DFT results

CdP₆N₁₂H₄ (Cmce); r2SCAN; hole effective mass along c: 2.7 m_0; mh* (∥ a): 3.1 m_0; hole effective mass along [010]: 6.5 m_0
TlMnBr₂F (P4/mmm); r2SCAN+U+rVV10; ab-plane hole mass: 0.52 m_0; hole effective mass along c: 0.46 m_0
RbHoSeS (R3m); r2SCAN+rVV10; ab-plane hole mass: 0.56 m_0; hole effective mass along c: 4.3 m_0
GdMgB₅O₁₀ (P2₁/c); r2SCAN; effective mass of holes at 4° to the a-axis: 11 m_0; hole effective mass along [010]: 16 m_0; mh at 4° to the (001) plane normal: 21 m_0
SrCuAlS₃ (P2₁/m); r2SCAN; hole effective mass along [010]: 0.42 m_0; effective mass of holes at 6° to the bc-plane normal: 6.3 m_0; hole effective mass mh* at 6° from [001]: 24 m_0
CaMoO₃ (C2/c); r2SCAN+U; hole effective mass mh* at 20° from [001]: 2.9 m_0; hole effective mass along [010]: 13 m_0; effective mass of holes at 20° to the bc-plane normal: 16 m_0
Ca₂Ti₃O₈ (C2/m); r2SCAN; hole effective mass mh* at 2° from [001]: 2.0 m_0; hole effective mass along [010]: 2.7 m_0; effective mass of holes at 2° to the bc-plane normal: 2.7 m_0
Rb₂KBi₂Cl₉ (P321); r2SCAN+rVV10; ab-plane hole mass: 3.0 m_0; hole effective mass along c: 0.72 m_0
Rb₂LiAlAs₂ (Ibam); r2SCAN+rVV10; hole effective mass along c: 1.1 m_0; mh* (∥ a): 1.5 m_0; hole effective mass along [010]: 31 m_0
Rb₂BiScTe₄ (P2/m); r2SCAN+rVV10; mh* (∥ a): 0.84 m_0; hole effective mass along [010]: 1.1 m_0; hole effective mass mh* normal to the (001) plane: 11 m_0
Lu₆IrO₁₂ (R-3); r2SCAN; ab-plane hole mass: 5.2 m_0; hole effective mass along c: 10 m_0
C₈H₅ClN₂O₂ (P2₁/c); r2SCAN+rVV10; hole effective mass along [010]: 13 m_0; mh* (∥ a): 20 m_0
In₂VO₅ (Cmcm); r2SCAN+U; hole effective mass along c: 8.3 m_0; hole effective mass along [010]: 18 m_0; mh* (∥ a): 20 m_0
C₁₂H₂₃Al₂NO (P-1); r2SCAN+rVV10; effective mass of holes at 18° to the a-axis: 4.3 m_0; effective hole mass at 20 degrees from the direction perpendicular to the a–c plane: 14 m_0
Sr₃P₄ (Fdd2); r2SCAN+rVV10; hole effective mass along c: 1.7 m_0; mh* (∥ a): 1.8 m_0; hole effective mass along [010]: 2.2 m_0
Rb₂CeSe₃ (C2/m); r2SCAN+rVV10; effective mass of holes at 20° to the a-axis: 1.9 m_0; hole effective mass along [010]: 3.7 m_0; mh at 20° to the (001) plane normal: 6.9 m_0